Calculated properties

Within r2SCAN meta-GGA, Sn on Al's site in wurtzite AlN in P63mc (charge -1) (remark: such values missed their lab check, which had only other elements) is found to have an aluminum 2p initial-state chemical shift in binding energy, referenced to the perfect lattice and averaged over the 3 atoms in the lower-valued of 2 distinct sets lying 3.1 Å from the centre of the defect of -0.58 eV, an initial-state Al 2p core-level binding energy shift relative to the pristine crystal, averaged over 6 atoms at 3.1 Å from the defect center (higher value of 2 inequivalent site types at that distance) of -0.36 eV, an initial-state Al 2p core-level shift ΔEB with respect to the perfect crystal for the atom at 3.3 Å from the defect centre of -0.50 eV and an initial-state Al 2p core-level shift ΔEB with respect to the perfect crystal for the atom at 4.7 Å from the defect centre of -0.58 eV.

Within r2SCAN meta-GGA, a Ge-on-Al substitution (Ge_Al) in alpha-Al2O3 (defect charge of -1) (remark: such values missed their lab check, which had only other elements) is found to have an initial-state Al 2p core-level shift ΔEB with respect to the perfect crystal for the atom at 2.8 Å from the defect centre of -0.55 eV, an initial-state Al 2p BE shift vs. the perfect crystal (avg. of 3 atoms, 2.9 Å from defect center) of -0.44 eV and an initial-state Al 2p BE shift vs. the perfect crystal (avg. of 3 atoms, 3.1 Å from defect center) of -0.44 eV.

A missing La atom (v_La) in rhombohedral LaAlO3 in R-3c (defect charge of -3) was studied in r2SCAN meta-GGA (remark: such values missed their lab check, which had only other elements), where its initial-state Al 2p BE shift vs. the perfect crystal (avg. of 5 atoms, 3.2 Å from defect center) equals -0.30 eV.